DFT results

PET-MAD-S 1.6 (machine-learned potential) run on orthorhombic TaNiP in #62 finished: volume per atom = 13 Å^3/atom
r²SCAN run on monoclinic WRh3 in #12, V_{Rh}[0] (site 2 of 3), 32-atom cell finished: density of states within about 0.4 eV of the Fermi energy = 0.708 states/eV per atom
GGA-PBEsol run on monoclinic Li4Sr3Ge2N6 in #12, P_{N} (5-fold site), 1 in 18 finished: substitution energy = 0.5 eV
PET-OMat-S (machine-learned potential) run on monoclinic MgHf2S4 in #12 (remark: without LO-TO splitting) finished: ω_max(Γ) = 336 cm⁻¹
HSE run on Mg2V3O8 in C2/m, (100) surface, 4.9 Å film finished: net magnetization = 0.2 Bohr magnetons per atom
GGA-PBEsol run on hexagonal TiCoSi in #189, In_{Ti}, 1 in 9 finished: substitution energy = 2.9 eV
r²SCAN run on (100)-oriented tetragonal MoCo3Ni4 surface in #139, 5.2 Å film finished: surface energy per unit area = 2.6 J m-2
optB88-vdW run on monoclinic Ga7P2As4Sb in #8, As_{Ga}[0] (site 2 of 7), 42-atom cell, from the pure elements (remark: doubtful: it includes the strain energy of another functional's geometry) finished: formation enthalpy = 2.1 eV
r²SCAN run on (110)-oriented orthorhombic Zr3RuO surface in #63, 9.4 Å film finished: E_vac − EF = 3.3 eV
GGA-PBEsol run on CdCoOS, (100) film, about 11 Å thick (on the ordered crystal's own axes) finished: E_vac − EF = 4.7 eV
r²SCAN run on (100)-oriented tetragonal NaLiSeO4 surface in #82, 10.5 Å film finished: electron affinity (EA) = 3.2 eV
r²SCAN run on (010)-oriented orthorhombic ScHf2NiCu2Al3 surface in #38, 11.1 Å film finished: nearest-neighbor distance averaged over all atoms = 2.514 angstrom, z_max − z_min of the slab's atomic positions = 9.763 angstrom, smallest interatomic separation = 2.437 angstrom
PBEsol0 run on monoclinic Bi2Se3O10 in #15 finished: calculated widest DOS gap near the Fermi level EF = 5.850 eV, calculated gap between the highest occupied and lowest unoccupied levels = 5.850 eV
optB88-vdW run on (110)-oriented tetragonal RuRh4Al5 surface in #123, 6.3 Å film (remark: doubtful: it includes the strain energy of another functional's geometry) finished: surface energy per unit area = 2.1 J m-2
PET-OMAD-S (machine-learned potential) run on monoclinic ordered KAlSe0.5S0.5Te in #5 finished: incompressibility = 25 GPa
HSE run on hexagonal ScNi2Al3 in #194, Zn_{Ni}, 1 in 16 (remark: doubtful: it includes the strain energy of another functional's geometry) finished: substitution energy = 1.4 eV